DFT results

HSE gives Pt(Al) in w-aluminium nitride (charge 0, spin 3/2, about C3v symmetry, nucleus: N with 4 Al at 1.88 to 1.90 Å, 4.8 Å from the atom with the most spin, mean of 9 alike) a smallest-magnitude principal value of the ¹⁴N hyperfine tensor of 0.48 MHz, a ¹⁴N HFC principal value Aii (second largest in magnitude) of 0.49 MHz, a ¹⁴N hyperfine A-tensor eigenvalue with the largest absolute value of 1.24 MHz and a core spin-polarisation contribution to the ¹⁴N Fermi contact term of -0.20 MHz.